Calculated properties

[rev-vdW-DF2//r²SCAN+rVV10] bare amorphous Al₂O₃ surface, reaction HfCl4 → HfCl3* + Cl* at a full inhibitor layer of aniline (bound by aniline → C6H6N* + H*; 2.7 per nm²), less one molecule per cell,, 1.11 nm² of surface per supercell (remark: not checked against measurements; one patch of a glass that a learned potential made): transition-state energy (relative to the separated reactants) = -0.58 eV, activation barrier (from the adsorbed state) = 0.96 eV, shift of the transition-state energy by the inhibitor (inhibited less uninhibited surface, each at its best site) = 1.69 eV, reaction energy (from the separated reactants to the adsorbed products) = -1.45 eV
[optB88-vdW//r²SCAN+rVV10] amorphous SiO2 with 4.1 OH per nm², reaction O-[C10H23Si]* + Hf(NMe2)4 → O-Hf(NMe2)3* + [C10H23Si]NMe2 (Hf(NMe2)4 = tetrakis(dimethylamido)hafnium) at a full inhibitor layer of (dimethylamino)dimethyl(octyl)silane (bound by SiMe2(nOct)(NMe2) + H* → SiC10H23* + C2H7N; 2.8 per nm²), 1.45 nm² cell (remark: not checked against measurements; one patch of a glass that a learned potential made; the slab has a lower form): transition-state energy (relative to the separated reactants) = 1.68 eV, activation barrier (from the adsorbed state) = 3.00 eV, reaction energy (from the separated reactants to the adsorbed products) = 0.89 eV, reaction energy (from the separated reactants to the separated products) = 0.89 eV
[optB88-vdW//r²SCAN+rVV10] amorphous HfO₂ surface bearing 6.7 OH groups per nm², reaction O-[C4H12NSi]* + Hf(OiPr)4 → O-Hf(OiPr)3* + [C4H12NSi]OiPr (Hf(OiPr)4 = tetraisopropoxohafnium) at a full inhibitor layer of bis(dimethylamino)dimethylsilane (bound by SiMe2(NMe2)2 + H* → SiC4H12N* + C2H7N; 1.7 per nm²), less one molecule per cell,, 1.19 nm² of surface per supercell (remark: not checked against measurements; one patch of a glass that a learned potential made): transition-state energy (relative to the separated reactants) = -0.54 eV, reaction energy (from the separated reactants to the adsorbed products) = -1.49 eV, reaction energy (from the separated reactants to the separated products) = -0.22 eV
[r²SCAN+rVV10] bare W(110), reaction Ru(EtCp)2 → C14H17Ru* + H* (by C-H scission; Ru(EtCp)2 = bis(ethylcyclopentadienyl)ruthenium) at a full inhibitor layer of butanethiol (bound by BuSH → C4H9S* + ½ H2; 6.1 per nm²), 1.48 nm² cell (remark: not checked against measurements; from a constrained structure, not a true saddle): transition-state energy (relative to the separated reactants) = 5.48 eV, activation barrier (from the adsorbed state) = 5.93 eV, shift of the transition-state energy by the inhibitor (inhibited less uninhibited surface, each at its best site) = 9.50 eV
[optB88-vdW//r²SCAN+rVV10] clean Mo(110) surface, reaction [C4H9S]* + Si(NCO)4 → NCO* + [C4H9S]Si(NCO)3 at a full inhibitor layer of butanethiol (bound by BuSH → C4H9S* + ½ H2; 5.9 per nm²), less one molecule per cell,, 1.54 nm² of surface per supercell (remark: not checked against measurements; from a constrained structure, not a true saddle; the top may be a constrained point on the way into the layer): transition-state energy (relative to the separated reactants) = 0.88 eV
[optB88-vdW//r²SCAN+rVV10] clean Co(0001) surface, reaction Hf(NMe2)4 → C8H23HfN4* + H* (by C-H scission; Hf(NMe2)4 = tetrakis(dimethylamido)hafnium) at a full inhibitor layer of butanal (bound by butanal → C4H7O* + ½ H2; 6.1 per nm²), 1.47 nm² of surface per supercell (remark: not checked against measurements; a structure isn't fully relaxed; from a constrained structure, not a true saddle; the inhibitors move aside, over an unknown barrier): transition-state energy (relative to the separated reactants) = 4.49 eV, activation barrier (from the adsorbed state) = 5.27 eV
[r²SCAN+rVV10] bare Cu(111), reaction [C4H9S]* + TiI4 → I* + [C4H9S]TiI3 at a full inhibitor layer of butanethiol (bound by BuSH → C4H9S* + ½ H2; 6.1 per nm²), less one molecule per cell,, 1.48 nm² cell (remark: not checked against measurements; from a constrained structure, not a true saddle; the top may be a constrained point on the way into the layer): transition-state energy (relative to the separated reactants) = 0.61 eV
[optB88-vdW//r²SCAN+rVV10] pristine (100) surface of TiN, reaction RuCpEt(CO)2 → Ru(C5H5)(CO)2* + Et* (RuCpEt(CO)2 = dicarbonyl(cyclopentadienyl)(ethyl)ruthenium) at a full inhibitor layer of aniline (bound by aniline → C6H6N* + ½ H2; 4.5 per nm²), less one molecule per cell,, 1.78 nm² of surface per supercell (remark: not checked against measurements): transition-state energy (relative to the separated reactants) = 0.37 eV, activation barrier (from the adsorbed state) = 1.37 eV, shift of the transition-state energy by the inhibitor (inhibited less uninhibited surface, each at its best site) = 0.66 eV, reaction energy (from the separated reactants to the adsorbed products) = -0.01 eV
[HSE06-D3(BJ)//r²SCAN+rVV10] OH-terminated a-MoO₃ (4.1 OH/nm²) as a model for molybdenum native oxide, reaction O-H* + HfCl4 → O-HfCl3* + HCl at a full inhibitor layer of bis(dimethylamino)dimethylsilane (bound by SiMe2(NMe2)2 + H* → SiC4H12N* + C2H7N; 2.0 per nm²), 1.46 nm² of surface per supercell (remark: not checked against measurements; from a constrained structure, not a true saddle; one patch of a glass that a learned potential made; the products lie above the transition state; the top may be a constrained point on the way into the layer): transition-state energy (relative to the separated reactants) = -0.66 eV, shift of the transition-state energy by the inhibitor (inhibited less uninhibited surface, each at its best site) = -0.14 eV
[r²SCAN+rVV10] clean Ru(0001) surface, reaction SiH2(NEt2)2 → SiH(NEt2)2* + H* (SiH2(NEt2)2 = bis(diethylamino)silane) at a full inhibitor layer of butanethiol (bound by BuSH → C4H9S* + ½ H2; 5.7 per nm²), 1.57 nm² of surface per supercell (remark: not checked against measurements; a surface atom is drawn up, over an unknown barrier; from a constrained structure, not a true saddle; the inhibitors move aside, over an unknown barrier): transition-state energy (relative to the separated reactants) = 5.34 eV, activation barrier (from the adsorbed state) = 5.94 eV
[r²SCAN+rVV10] amorphous Si2N2O with 1.7 NH2, 3.4 OH and 3.4 NH per nm², reaction N-H* + Hf(OtBu)4 → N-Hf(OtBu)3* + tBuOH (Hf(OtBu)4 = tetrakis(tert-butoxo)hafnium), 1.18 nm² cell (remark: this method missed its lab check on barriers; crowded by its periodic images; its edge-sharing tetrahedra may be unusually reactive; one patch of a glass that a learned potential made; the slab has a lower form): transition-state energy (relative to the separated reactants) = -0.66 eV
[r²SCAN+rVV10] AlN(0001), with NH2 on three in four of the top Al atoms and NH3 on the rest, carrying the product of Mo(MeCp)(CO)2(NO) → Mo(MeCp)(CO)(NO)* + CO, reaction Mo(MeCp)(CO)(NO)* + H2 → MoH(CO)(NO)* + MeCpH, 1.00 nm² of surface per supercell (remark: not checked against measurements; the polar slab has an unscreened field; the reference surface relaxed to a lower form): transition-state energy (relative to the separated reactants) = 1.27 eV, reaction energy (from the separated reactants to the separated products) = 1.75 eV
[optB88-vdW//r²SCAN+rVV10] OH-terminated disordered RuO₂ layer on Ru(0001) at 3.8 OH/nm², modelling native ruthenium oxide, reaction O-H* + Ru(tmm)(CO)3 → O-Ru(CO)3(tmm·H)* (Ru(tmm)(CO)3 = tricarbonyl(trimethylenemethane)ruthenium) at a full inhibitor layer of pyridine (bound by pyridine → pyridine*; 1.9 per nm²), 1.57 nm² of surface per supercell (remark: not checked against measurements; its electronic state is in doubt; one patch of a glass that a learned potential made; the reference layer relaxed to a lower form): transition-state energy (relative to the separated reactants) = 0.31 eV, activation barrier (from the adsorbed state) = 1.51 eV, shift of the transition-state energy by the inhibitor (inhibited less uninhibited surface, each at its best site) = 0.50 eV, reaction energy (from the separated reactants to the adsorbed products) = -0.87 eV
[HSE06-D3(BJ)//r²SCAN+rVV10] amorphous WO3 with 4.1 OH per nm² (a model of tungsten's native oxide), carrying the product of O-H* + Ru(EtCp)(NC4H4) → O-Ru(EtCp)* + pyrrole, reaction Ru(EtCp)* + H2 → RuH* + EtCpH, 1.46 nm² of surface per supercell (remark: not checked against measurements; a lower path may exist; one patch of a glass that a learned potential made; the reference surface relaxed to a lower form): transition-state energy (relative to the separated reactants) = 0.90 eV
[rev-vdW-DF2//r²SCAN+rVV10] β-Si3N4(0001) with 6.0 Si-H and 6.0 NH per nm², reaction Si-H* + MoCl5 → Si-Cl* + MoHCl4, 1.50 nm² cell (remark: r2SCAN+rVV10 missed its lab check on barriers): transition-state energy (relative to the separated reactants) = 0.41 eV
[optB88-vdW//r²SCAN+rVV10] Co native oxide surface model: wurtzite CoO(0001), 5.7 OH/nm², all bridging, reaction [C2H3O2]* + MoCl5 → Cl* + [C2H3O2]MoCl4* at a full inhibitor layer of acetic acid (bound by AcOH + OH* → C2H3O2* + H2O; 5.7 per nm²), 1.40 nm² of surface per supercell (remark: not checked against measurements; from a constrained structure, not a true saddle; its electronic state is in doubt; the top may be a constrained point on the way into the layer; this method nearly closes the oxide's gap): transition-state energy (relative to the separated reactants) = 0.21 eV
[optB88-vdW//r²SCAN+rVV10] bare W-terminated WC(0001), reaction [C6H6N]* + Ru(tmm)(CO)3 → [C6H6N]Ru(tmm)(CO)2* + CO (Ru(tmm)(CO)3 = tricarbonyl(trimethylenemethane)ruthenium) at a full inhibitor layer of aniline (bound by aniline → C6H6N* + ½ H2; 3.4 per nm²), less one molecule per cell,, 0.88 nm² of surface per supercell (remark: not checked against measurements; from a constrained structure, not a true saddle; the layer has a lower form): transition-state energy (relative to the separated reactants) = 0.71 eV, activation barrier (from the adsorbed state) = 2.42 eV
[HSE06-D3(BJ)//r²SCAN+rVV10] wurtzite-phase ZnO(0001) hydroxylated to a coverage of 5.6 bridge-bonded OH per nm², reaction Ru(dmbd)(CO)3 → RuC9H10O3* (in which the surface's O-H bond parts; Ru(dmbd)(CO)3 = tricarbonyl(2,3-dimethylbutadiene)ruthenium), 1.08 nm² of surface per supercell (remark: r2SCAN+rVV10 missed its lab check on barriers; the polar slab has an unscreened field): transition-state energy (relative to the separated reactants) = -0.23 eV